The (010) facet of V2TaN in C2/m (8.7 Å thick layer) was studied in PBEsol+DMFT, where its largest lasting moment of a d shell in the paramagnet equals 0.275 μB, its largest instantaneous moment of a d shell equals 1.865 μB and its mass enhancement of the quasiparticles equals 1.242.
A freestanding sheet of VTeSe4 in C2/m (3-layer) was studied in PBEsol+DMFT, where its largest lasting moment of a d shell in the paramagnet equals 1.441 μB, its largest instantaneous moment of a d shell equals 2.189 μB and its mass enhancement of the quasiparticles equals 2.614.
The (100) facet of MoCuO4-III (9.3 Å thick layer) was studied in PBEsol+DMFT (remark: not the ground state), where its largest lasting moment of a d shell in the paramagnet equals 0.633 μB and its largest instantaneous moment of a d shell equals 1.600 μB.
Co2Ir3 in R-3m was studied in PBEsol+DMFT, where its largest lasting moment of a d shell in the paramagnet equals 0.713 μB, its largest instantaneous moment of a d shell equals 1.618 μB and its mass enhancement of the quasiparticles equals 1.737.
The (100) facet of AgPd6Mn2 in C2/m (4.1 Å thick layer) was studied in PBEsol+DMFT (remark: not the ground state), where its largest lasting moment of a d shell in the paramagnet equals 4.271 μB and its largest instantaneous moment of a d shell equals 4.326 μB.
Al2Ni3Co2 in C2/m was studied in PBEsol+DMFT, where its largest lasting moment of a d shell in the paramagnet equals 0.656 μB and its largest instantaneous moment of a d shell equals 1.531 μB.
The (10-10) facet of Sn2MnY6 in P-62m (7.0 Å thick layer) was studied in PBEsol+DMFT, where its largest lasting moment of a d shell in the paramagnet equals 2.430 μB, its largest instantaneous moment of a d shell equals 3.055 μB and its mass enhancement of the quasiparticles equals 1.998.
Within PBEsol+DMFT, cubic perovskite FeBaO3 is found to have a largest lasting moment of a d shell in the paramagnet of 3.809 μB and a largest instantaneous moment of a d shell of 3.965 μB.